Calculated properties

Zn₃Y₃In₂Mg (Amm2) | r²SCAN | calculated VBM–CBM gap 0.0 eV
CoTeBr (Pmmn), two-dimensional structure, 1 layer | HSE06 | average DOS within approximately ±0.2 eV of the Fermi level 0.231 states/eV per atom | DOS spin polarization near EF 13.29 % | largest atomic spin magnetic moment 0.801 μ_B